First-principles data

SrVO<sub>3</sub>(010) surface in No. 11, 4.0 Å thin film | r2SCAN | largest on-site spin moment 0.766 Bohr magnetons
ZrSb in Cmcm, (010) surface, 5.2 Å film | r2SCAN | surface energy 0.9 J/m²
Ti<sub>4</sub>GaC<sub>3</sub> in No. 194 | r2SCAN | density of states N(E) averaged over approximately E<sub>F</sub> ± 0.4 eV 0.244 states/eV per atom
TaIrO<sub>4</sub> in No. 12 | PBEsol | theoretical lowest direct bandgap 1.072 eV
FeRu<sub>3</sub>Ga<sub>2</sub> in No. 38 | PBEsol (remark: doubtful: it relaxed to a cell whose proportions differ from the given one's by over 8%) | density of states N(E) averaged over approximately E<sub>F</sub> ± 0.4 eV 0.775 states/eV per atom | spin polarization P close to the Fermi level 4.18 % | largest on-site spin moment 2.403 Bohr magnetons | excess enthalpy over a mechanical mixture of Cmcm Fe<sub>2</sub>Ga and Cmcm Ru<sub>2</sub>Ga -8.623 meV/atom
ordered Cd<sub>0.4</sub>Hg<sub>0.2</sub>Zn<sub>0.4</sub>S in No. 8 | LDA | electron effective mass 0.08 mₑ
SrCaAgBi in No. 216, neutral Bi on the Sr site, vs. pure elements, 32 atoms/cell | r2SCAN | E<sub>f</sub> 2.6 eV
ScFeSi(100) surface in No. 129, 7.8 Å thin film | HSE06 (remark: doubtful) | workfunction 3.8 eV
Cs<sub>3</sub>H<sub>2</sub>F in No. 71 | r2SCAN | directionally averaged hole effective mass (harmonic mean) 1.233 mₑ
magnesium gallium tin nitride MgGaSnN₃ in Cc, neutral Ga_{Mg} defect, 36-atom supercell, elemental reference states | PBEsol | E<sub>f</sub> 1.6 eV
KAl<sub>2</sub>NbO<sub>6</sub>(001) surface in No. 15, 5.7 Å thin film | PBEsol | electron affinity 2.1 eV
copper zinc germanium sulfide in No. 42 | r2SCAN | a-axis lattice constant 7.467 Å | lattice parameter b 7.468 Å | lattice parameter c 10.62 Å | crystallographic density D<sub>x</sub> 4.411 g/cm^3 | mean nearest-neighbor separation 2.273 Å | average distance d<sub>avg</sub> from Ge to the 4 nearest atoms 2.255 Å [measured: Cu2ZnGeS4 (wurtz-stannite, Pmn21): density = 4.346 g/cm³ (300 K, X-ray)]